CaGa2SiN4 [#121], under 12 GPa / r2SCAN meta-GGA / a-axis lattice constant 4.941 Å / c 7.072 Å / density 5.072 g/cm^3 / mean distance to the closest neighbouring atom 1.845 Å / distance from gallium to the closest atom in its first coordination shell 1.952 Å / maximum distance from Ga to its first-shell neighbors 1.952 Å
Au3NbSe3Te [R3m] / HSE06 hybrid DFT / a-axis lattice constant 8.807 Å / c 10.36 Å / density 7.506 g/cm^3 / mean distance to the closest neighbouring atom 2.544 Å / mean bond length at the Se site for 4-fold coordination 2.574 Å
Al2AsSb [#156], under biaxial strain of +1% in the (0001) plane / r2SCAN meta-GGA / a-axis lattice constant 4.222 Å / c 6.874 Å / density 3.923 g/cm^3 / mean distance to the closest neighbouring atom 2.531 Å / distance from aluminum to the closest atom in its first coordination shell 2.475 Å / maximum distance from Al to its first-shell neighbors 2.677 Å
BaCaIrAgN [Imma], +1% biaxial strain in the (001) plane / r2SCAN meta-GGA / a-axis lattice constant 7.610 Å / cell length b 7.693 Å / c 7.732 Å / density 7.212 g/cm^3 / mean distance to the closest neighbouring atom 2.520 Å / distance from silver to the closest atom in its first coordination shell 3.325 Å
Zn2SeTe [#115], +1% uniaxial deformation along [001] / r2SCAN meta-GGA / a-axis lattice constant 4.157 Å / c 5.933 Å / density 5.464 g/cm^3 / mean distance to the closest neighbouring atom 2.524 Å / distance from tellurium to the closest atom in its first coordination shell 2.616 Å / maximum distance from Te to its first-shell neighbors 2.616 Å
La2AsTe [#166] / r2SCAN meta-GGA / a-axis lattice constant 4.446 Å / c 22.39 Å / density 6.241 g/cm^3 / mean distance to the closest neighbouring atom 3.118 Å / distance from arsenic to the closest atom in its first coordination shell 3.059 Å / maximum distance from As to its first-shell neighbors 3.059 Å
GaAlN2 [P-4m2], +0.8% biaxial strain in the (001) plane / r2SCAN meta-GGA / a-axis lattice constant 3.165 Å / c 8.775 Å / density 4.712 g/cm^3 / mean distance to the closest neighbouring atom 1.917 Å / distance from gallium to the closest atom in its first coordination shell 1.948 Å / maximum distance from Ga to its first-shell neighbors 1.954 Å
CdSn3O4 [#38], under biaxial strain of -1% in the (001) plane / r2SCAN+D3(BJ) / a-axis lattice constant 3.829 Å / cell length b 7.395 Å / c 9.354 Å / density 6.676 g/cm^3 / mean distance to the closest neighbouring atom 2.154 Å / distance from cadmium to the closest atom in its first coordination shell 2.251 Å
Sn3As2S6 [#147] / GGA-PBEsol / a-axis lattice constant 6.924 Å / c 6.512 Å / density 4.289 g/cm^3 / mean distance to the closest neighbouring atom 2.445 Å / mean nearest-neighbour (NN) separation for sulfur 2.288 Å
Nb2Pt [#140], under biaxial strain of -1.6% in the (001) plane / r2SCAN meta-GGA / a-axis lattice constant 6.289 Å / c 5.258 Å / density 12.16 g/cm^3 / mean distance to the closest neighbouring atom 2.676 Å / distance from niobium to the closest atom in its first coordination shell 2.700 Å / maximum distance from Nb to its first-shell neighbors 2.727 Å
PbReF6 [#148] / GGA-PBEsol / a-axis lattice constant 5.725 Å / c 15.38 Å / density 5.790 g/cm^3 / mean distance to the closest neighbouring atom 2.019 Å
CuZnAs [#186], under biaxial strain of +2.4% in the (11-20) plane / r2SCAN meta-GGA / a-axis lattice constant 4.200 Å / c 7.324 Å / density 6.188 g/cm^3 / mean distance to the closest neighbouring atom 2.431 Å / distance from arsenic to the closest atom in its first coordination shell 2.417 Å / maximum distance from As to its first-shell neighbors 2.791 Å
Cs3AgTe [#176], -1% uniaxial deformation along [0001] / r2SCAN meta-GGA / a-axis lattice constant 10.07 Å / c 5.562 Å / density 4.307 g/cm^3 / mean distance to the closest neighbouring atom 3.440 Å / distance from cesium to the closest atom in its first coordination shell 3.507 Å / maximum distance from Cs to its first-shell neighbors 3.939 Å
AgAlSe2O8 [#12] / r2SCAN meta-GGA / a-axis lattice constant 8.099 Å / cell length b 5.314 Å / c 7.238 Å / density 4.489 g/cm^3 / mean distance to the closest neighbouring atom 1.724 Å / ∠(a, c) of the conventional cell 92.24 °
NaMoCl6 [#148], +2% uniaxial deformation along [0001] / r2SCAN meta-GGA / a-axis lattice constant 6.312 Å / c 17.88 Å / density 2.678 g/cm^3 / mean distance to the closest neighbouring atom 2.399 Å / distance from chlorine to the closest atom in its first coordination shell 2.338 Å / maximum distance from Cl to its first-shell neighbors 2.338 Å
SrCaO2 [#141], -3% uniaxial deformation along [110] / r2SCAN meta-GGA / a-axis lattice constant 4.949 Å / c 9.977 Å / density 4.345 g/cm^3 / mean distance to the closest neighbouring atom 2.413 Å / distance from strontium to the closest atom in its first coordination shell 2.477 Å / maximum distance from Sr to its first-shell neighbors 2.597 Å